With ωB97M-V/SMD//B3LYP-D4, we obtain for the aqueous cleavage of the Si-Si bond of SiH(OH)-Si on an edge of a ten-atom silicon cage capped with H, as on a (100) face (a cluster model of silicon), by water (helped by H3PO4) (microsolvated by 3 extra waters, 1 mol/L etchant, direct reaction without forming an adduct, not the most favorable path found) (remark: this method missed its lab check) a Gibbs energy barrier at 25 °C (largest rise from the reactants or any minimum reached first) of 98.4 kJ/mol.

Calculations on *CF3C(O)O → *CF2C(O)O + *F on Ir(111) predosed with fluorine to 7.8 atoms nm⁻² (1.03 nm² of surface per periodic cell) with RPBE//rev-vdW-DF2 yield an activation barrier from the adsorbed reactant of 1.67 eV, a reverse activation barrier from the separately adsorbed products of 0.25 eV and an energy of the transition state less that on the clean surface, both relative to the gas of -0.07 eV.

With PBEsol, we obtain for the band of the Hf-N stretch of N bonded to two C and Hf (mixed with the rock of CH3 bonded to C; one mode per cell) at the reacting site before the step O-Hf(NEtMe)(OH)2* + H2O → O-Hf(OH)3* + HNEtMe (earlier: Hf(NEtMe)4 binds at O-H and loses NEtMe as HNEtMe, then H2O replaces the grafted group's NEtMe with OH, releasing HNEtMe (twice)) on (101)-oriented alpha-cristobalite SiO2 with 4.9 Q3 Si-OH surface sites per nm² (cell covering 1.6 square nanometres) (remark: not checked against measurements; less sure, as it couples to atoms that were held) an infrared intensity (per cell, field normal to the surface) of 16 km/mol.

Calculations on the band of the umbrella of CH3 bonded to C (one mode per cell) at the reacting site after the step Pt(MeCp)Me3 → Pt(MeCp)Me2* + Me* on O/Ru(0001) at θ = 1/4 ML, hcp hollow sites, (2×2) (cell covering 1.0 square nanometres) with r2SCAN+rVV10 (remark: the product may have lower forms) yield a share of the named motion in the band of 79 %.

Calculations on the gas-phase ligand exchange SiHF3 + SiH4 → SiH2F2 + SiH3F with ωB97X-D3(BJ) yield a reaction entropy at 298 K and 1 bar of 18.3 J/(mol K) and a zero-point contribution to the reaction enthalpy of 3.1 kJ/mol.

Calculations on an O atom (bonded to 2 Al at 1.69 to 1.70 Å with an angle of 137°; 3.1 Å from the defect's centre; 1.4 Å into the amorphous Al2O3 from the interface) at an O vacancy (charge 0; 1.0 Å into the amorphous Al2O3 from the interface) in a stack of Al2O3/As-terminated In0.5Ga0.5As(001) with HSE06 ΔSCF (remark: atoms' shifts narrowly missed their lab check; one small model of the interface; the alloy is an ordered stand-in; includes a wider rearrangement of the stack) yield a core-level O 1s binding-energy shift (relative to the same atom without the defect) of -1.88 eV.

With HSE06-D3(BJ)//r2SCAN+rVV10, we obtain for the etch reaction MnCl2(s) + en(g) → MnCl2(en)(g) (en = ethylenediamine) of MnCl2 (bulk) (R-3m) (remark: only r2SCAN+rVV10 has a lab check's verdict) an overall reaction energy per atom removed of 0.52 eV.

With r2SCAN, we obtain for an O atom (bonded to 1 In, 1 Ga and 1 Zn; 3.78 Å from the defect) at an O vacancy (charge +2; the missing O was bonded to 1 In and 2 Ga; nearest metals Ga at 2.0 Å, In at 2.1 Å, In at 2.8 Å, Ga at 3.0 Å and Ga at 3.1 Å) in amorphous InGaZnO4 cooled from the melt at 270 K/ps (remark: not checked against measurements; a learned potential made the glass; without the cell's charged background, about 0.2 eV higher per unit of positive charge; with the core hole its sign may differ) an initial-state O 1s binding-energy shift (relative to its element's mean in the defect-free film) of 0.31 eV and an initial-state O 1s binding-energy shift (relative to the same atom without the defect) of 0.12 eV.

With LAK on r2SCAN geometries, we obtain for an O atom (bonded to 3 Ga; 2.94 Å from the defect) at an O vacancy (charge 0; the missing O was bonded to 2 Ga and 1 Zn; nearest metals Ga at 1.4 Å, Ga at 1.6 Å, Zn at 2.3 Å, Ga at 2.8 Å and Ga at 3.2 Å) in amorphous Ga-Zn oxide (Ga:Zn = 5:1) (remark: such values missed their lab check; a learned potential made the glass) a quadrupole coupling C_Q of ¹⁷O of 5.45 MHz.

Calculations on interstitial O in amorphous In-Zn oxide (In:Zn = 2:1) (at a site where it rests at charge 0 as a peroxide ion, with O bonded to In at 2.26 Å, In at 2.31 Å, In at 2.34 Å, and O bonded to In at 2.22 Å, In at 2.33 Å, Zn at 2.47 Å, Fermi level at the conduction band minimum, against ½O2) with HSE06 (relaxed in HSE06) (remark: a learned potential made the glass; not checked against measurements, and a related check on crystals missed; one site in one model; includes a lasting rearrangement of the glass) yield a formation energy (charge -1) of 0.19 eV and a formation energy (charge -2) of -0.85 eV.

With HSE06 on r2SCAN geometries, we obtain for Ti-doped Ge (Fd-3m, 3.4×10²⁰ cm⁻³, 0.781 at.% substitutional Ti) (periodically repeated neutral dopants, lattice constants fixed at the undoped r2SCAN values, no SOC, L-point conduction band edge) (remark: this method missed its lab check; other states lie between the host-like edges; the band edge that is followed isn't the host's outermost in this method) a calculated change in the band gap on doping (between the host-like band edges) of 0.103 eV.

With r2SCAN+rVV10, we obtain for acetylacetone (enol) adsorbed on β-Si3N4(0001) with 6.0 Cl and 6.0 NH per nm² (coverage 0.67 per nm², intact) (remark: not checked against measurements) an adsorption energy (negative if bound) of -0.42 eV.

Calculations on Ge on the Al site adjacent to Be on the Al site in 2H-AlN (charge +1, spin 1/2, about C1 symmetry, nucleus: N with 4 Al at 1.89 to 1.90 Å, 2.89 Å from the atom with the most spin) with r2SCAN on HSE06 geometries yield a quadrupole coupling eQVzz/h of ¹⁴N of 0.26 MHz and a net spin on the atom (in its Voronoi cell) of 0.051 electrons.

With r2SCAN, we obtain for an La atom dissolved interstitially in amorphous WO3 (charge state +3, averaged over cells) (remark: not checked against measurements; a learned potential made the glass; may be too low, as a lower state was found; a lower path may be missing) a barrier to migrate 10 Å from its lowest site of 2.23 eV.

With PBEsol on HSE06 geometries, we obtain for interstitial F adjacent to Mo on the In site in bixbyite In2O3 (charge 0, spin 1, on the In site with 6 O at a mean 2.19 Å, about C1 symmetry, nucleus: In with 6 O at 2.13 to 2.22 Å, 3.35 Å from the atom with the most spin) (remark: rough, as it's sensitive to the k-mesh; the isotropic part lacks core polarization) an isotropic ¹¹⁵In hyperfine coupling a of 175 MHz and an axial ¹¹⁵In hyperfine coupling b (A∥ = a + 2b) of 0.94 MHz.

Calculations on the reaction Cl(g) → Cl(surface) on Ge(100)-p(2×2) + 9.4 Cl/nm², adsorbed on the bare buckled-dimer surface (simulation cell with a 1.28 nm² cross-section parallel to the surface) with rev-vdW-DF2//r2SCAN+rVV10 (remark: r2SCAN+rVV10 missed its lab check on metals; a rebuilt layer, which a real surface needn't reach) yield a mean reaction energy (from zero up to this coverage) of -3.11 eV.

With HSE06 on r2SCAN+rVV10 geometries, we obtain for (Zn, Hf) co-doped layered hexagonal AlN with 8.33% Zn and 8.33% Hf on the cation sites, layers held flat (εxx = εyy = -2% referred to the wurtzite phase's (0001) plane, one SQS realization, Al40Zn4Hf4N48) (remark: not checked against measurements) an energy relative to the wurtzite film of 505.4 meV per formula unit.

With PBEsol ΔSCF on r2SCAN+rVV10 geometries, we obtain for a Si atom (in Cl3Si; bonded to 3 Cl, and to Si of the surface) of the adsorbed product of the step Si-H* + SiCl4 → Si-SiCl3* + HCl on Si0.5Ge0.5(100)-(2×1):H with one H per dimer atom (coverage = 0.82/nm2) (remark: its lab check passed, but had no case like this; one random arrangement of the alloy; the product may have lower forms) a core-level Si 2p3/2 binding energy (from the vacuum level of the adsorbate-free surface, calibrated to one measured line) of 106.80 eV and a core-level Si 2p3/2 binding-energy shift (relative to the substrate's own line) of 2.72 eV.

With r2SCAN with HSE06 band edges, we obtain for Ni on Al's site in Al7BN8 (Cm) (an ordered alloy, on the 4b site with 4 N neighbours at a mean 1.90 Å) (remark: such peaks were too low in GaN; this method missed its lab check on levels) an emission peak if radiative (electron capture at charge 0) of 2.03 eV.

With optB88-vdW//rev-vdW-DF2, we obtain for I2(ads) → 2 I(ads) on mixed-terminated (Al/Rh) RhAl(110) (remark: the same calculation in rev-vdW-DF2 missed its lab check; no saddle, as the path falls straight to the products; a reactant or product has no intact minimum) an energy of the proposed path's top relative to the gas-phase reactant of -1.55 eV.

With HSE06, we obtain for Nb on the Y site in rhombohedral YOF (remark: a further charge may be stable) a highest stable charge of 2 e.

With r2SCAN ΔSCF on r2SCAN+rVV10 geometries, we obtain for an F atom (in F5W; bonded to W) of the adsorbed product of the step O-H* + WF6 → O-WF5* + HF on hydroxylated w-ZnO(10-10), 3.0 OH_t + 3.0 OH_b + 3.0 H2O per nm² (coverage = 0.75/nm2) (remark: not checked against measurements; the product may have lower forms) an initial-state part of the F 1s shift (relative to F bonded to W in gaseous WF6) of -2.52 eV.

With HISS, we obtain for Sb on the La site in hexagonal La2O3 (P-3m1, No. 164) (N↑ − N↓ equivalent to 0 μB at q = +2 and 1 μB at q = +1, higher-lying local minimum at q = +2) (remark: one charge is never the lowest (negative U); the host also self-traps holes; such values missed their lab check) a vertical emission energy if radiative (hole capture at charge +1) of 0.94 eV and a vertical photoionization energy (hole release from charge +2) of 4.41 eV.

With rev-vdW-DF2, we obtain for an ordered monolayer of the thiol C8H18S (R-SH → RS* + ½ H2, R = octyl) on bare Ni(111) (remark: not checked against measurements; a small difference, which magnifies errors) a reaction energy per added molecule (on going from 3.85 to 4.81 per nm², negative if favourable) of -2.1 eV and a reaction energy per added molecule (on going from 4.81 to 5.50 per nm², negative if favourable) of -2.5 eV.